## gaseous SnS⁻, doublet, anion of: tin monosulfide
ωB97X-D3(BJ) results
r(Sn-S): 2.277 Å